r2SCAN+rVV10 predicts that a cubic TiNiSn(100)/cubic NaBr(100) junction has a work of separation W_sep of 0.855 J/m², a closest atomic contact across the interface of 2.62 Å and an interface dipole of 1.95 eV.
r2SCAN+rVV10 with HSE06 band edges gives P63/mmc TaS2(0001) on R-3m CuCrO2(11-20) (remark: this method failed a lab check: a barrier's change between two metals on one substrate) a ΦBn of 2.21 eV and a ΦBp of 1.05 eV.
r2SCAN+rVV10 predicts that a cubic CsPbCl₃(110)/cubic Ge(110) junction, lattice match 2 has a work of separation W_sep of 0.524 J/m², a closest atomic contact across the interface of 2.34 Å and an interface dipole of -0.349 eV.
r2SCAN+rVV10 with HSE06 band edges gives a PtSTe/InSe heterobilayer an Ec(PtSTe) - Ec(InSe) of 0.287 eV.
r2SCAN+rVV10 with HSE06 band edges predicts that Pm-3m TlCl(100) on I-4 Cu2ZnSnS4(001), fit 2 has an Ev(TlCl) - Ev(Cu₂ZnSnS₄) of -0.792 eV and an Ec(TlCl) - Ec(Cu₂ZnSnS₄) of 0.144 eV.
r2SCAN+rVV10 with HSE06 band edges gives a fcc Au(111) contact on rhombohedral CaPtF₆(011̄2) (remark: this method failed a lab check: a barrier's change between two metals on one substrate) a ΦBn of 0.782 eV and a ΦBp of 3.86 eV.
r2SCAN+rVV10 gives a tetragonal Sn(110)/CdSb-type ZnAs(001) junction (remark: this method failed a lab check: work of separation) a work of separation W_sep of 0.821 J/m².
r2SCAN+rVV10 predicts that an orthorhombic RuP₂(010)/hexagonal MoSe₂(0001) junction has a work of separation W_sep of 0.412 J/m², a closest atomic contact across the interface of 3.26 Å and an interface dipole of 0.115 eV.
HSE06 + spin-orbit coupling gives the GaAsSb (Sb fraction 0.5625)/In₀.₅Al₀.₅As₀.₀₆₂₅Sb₀.₉₃₇₅ heterojunction, coherently strained to (001)-oriented GaSb an Ec(In₀.₅Al₀.₅As₀.₀₆₂₅Sb₀.₉₃₇₅) - Ec(GaAs₀.₄₃₇₅Sb₀.₅₆₂₅) of 0.751 eV, an Ev(GaAs₀.₄₃₇₅Sb₀.₅₆₂₅) - Ev(In₀.₅Al₀.₅As₀.₀₆₂₅Sb₀.₉₃₇₅) of 0.0442 eV, a computed Eg(GaAs₀.₄₃₇₅Sb₀.₅₆₂₅) of 0.234 eV and a computed Eg(In₀.₅Al₀.₅As₀.₀₆₂₅Sb₀.₉₃₇₅) of 1.03 eV.
r2SCAN+rVV10 predicts that a cubic NbO(100)/hexagonal Hf(101̄1) junction has a work of separation W_sep of 4.34 J/m², a closest atomic contact across the interface of 2.32 Å and a work function difference (NbO minus Hf) of -0.654 eV.
r2SCAN+rVV10 with HSE06 band edges gives a cubic SrTl(110) contact on cubic GaAs(110) (remark: this method failed a lab check: a barrier's change between two metals on one substrate) a ΦBn of 0.708 eV and a ΦBp of 0.598 eV.
HSE06 with r2SCAN's spin-orbit shift predicts that BiITe on BiOBr has a computed Eg(BiOBr) of 3.08 eV and a computed Eg(BiITe) of 1.17 eV.